Computed values

crystal; symmetry; method; result
C7H12O10SZn; Cc, No. 9; r2SCAN+rVV10 shifted to the HSE06 gap; "refractive index at long wavelengths 1.69; electronic permittivity 2.84; refractive index at 589 nm 1.72; birefringence at long wavelengths 0.227; birefringence at 589 nm 0.261; Abbe number 24"
Tl2Se; P-3m1; r2SCAN+rVV10; "reflectance (450 nm) 54 %; reflectance (550 nm) 43 %; reflectance (633 nm) 43 %; reflectance (650 nm) 43 %"
Ce2AgO2S2; P-3m1; r2SCAN; "unscreened plasma energy of free electrons 0.31 eV; least unscreened plasma energy over polarisations 0.06 eV; lowest plasmon 12.64 eV; interband onset 2.12 eV; sunlight absorbed by an opaque piece 79 %; daylight through a 10 nm film 65 %"
Sc5Cu4Au; P4/mmm, No. 123; r2SCAN; "mean Bader charge (Sc) 1.52 e; mean Bader charge (Cu) -1.48 e; mean Bader charge (Au) -1.68 e"
Rb2BiCo3F12; C2/m, No. 12; HSE06; "calculated least direct gap 2.11 eV; calculated band gap with spin-orbit coupling 1.39 eV"
CaRhAsF; P4/nmm; r2SCAN; "reflectance (450 nm) 37 %; reflectance (550 nm) 37 %; reflectance (633 nm) 29 %; reflectance (650 nm) 28 %"
FrAuCl4; C2/c, No. 15; r2SCAN+rVV10; distance to the next valence band 0.00 eV
Ba2RhTeO6; R-3m, No. 166; r2SCAN; mean electron effective mass 2.00 m_e
Cs2CrF6; Fm-3m, No. 225; HSE06; sizes of the largest moments within atomic spheres (Cr) 1.64 μB
AcCoRhO6; P312, No. 149; r2SCAN+U; distance to the next valence band of its spin 0.09 eV
C4H10N4Na2O7; P-1; r2SCAN+rVV10 shifted to the HSE06 gap; "refractive index at 589 nm (at 7° from c) 1.57; refractive index at 589 nm (at 44° from b) 1.61; refractive index at 589 nm (at 38° from a) 1.86"
BaCu2P2; I4/mmm; r2SCAN; formation energy -0.6 eV/atom